Calculated properties

[rev-vdW-DF2] SiH2Cl adsorbed on Si-terminated CoSi2(111) precovered with 0.7 iPr-dad per nm², 1.49 nm² cell, iPr-dad: 1,4-diisopropyl-1,4-diazabutadiene: nearest-neighbour Si_ads–Co_surf distance = 2.32 angstrom, nearest-neighbor distance from adsorbate Si to surface Si = 2.82 angstrom, length of the Si–H bond in the adsorbed state = 1.50 angstrom, length of the Si–Cl bond in the adsorbed state = 2.15 angstrom
[rev-vdW-DF2] Sc in place of one Mo atom 4.6 Å below the Mo(100) surface: vertical position of Sc above the clean surface's outermost atoms = -4.58 angstrom, distance of Sc from the ideal lattice position = 0.02 angstrom, nearest Sc–Mo separation = 2.76 angstrom, Bader charge of the scandium atom = 1.19 e, largest atomic displacement in the host lattice = 0.06 angstrom
[r2SCAN-D4/SMD//B3LYP-D4] the aqueous cleavage of the Si-O bond of SiF3-OSiH3 (a cluster model of SiO2) by OH⁻, no further explicit waters, etchant at 1 mol/L, associative path (remark: this method missed its lab check; with so few waters the barrier may be far off): Gibbs free energy barrier at 25 °C (largest rise from the reactants or any preceding minimum) = 85.0 kJ mol⁻¹, log10(k_Eyring/s⁻¹) per bond at 25 °C with 1 mol/L etchant = -2.1
[r2SCAN+rVV10] short-circuited IrO₂(100)/Hf₀.₅Zr₀.₅O₂(001)/IrO₂(100) capacitor with a polar Pca2_1 film and O-terminated electrodes, 8 cation planes thick, ordered alloy, rutile IrO2 strained to fit the film, abrupt single-domain model, polarization counted from cubic fluorite, with 1 O removed for each outermost cation at its top interface, polarized toward the top interface, at the interface that the polarization points toward (remark: not checked against measurements; some inner layers became tetragonal or distorted; an electrode reconstructed; the film reconstructed here): N_contacts/A for Hf(film)–O(electrode) = 6.3 per nm², minimum d(Hf–O) across the interface (film Hf, electrode O) = 2.03 angstrom, interatomic distance averaged over Hf(film)···O(electrode) contacts = 2.09 angstrom, N_contacts/A for Zr(film)–O(electrode) = 8.8 per nm², minimum d(Zr–O) across the interface (film Zr, electrode O) = 2.04 angstrom, interatomic distance averaged over Zr(film)···O(electrode) contacts = 2.20 angstrom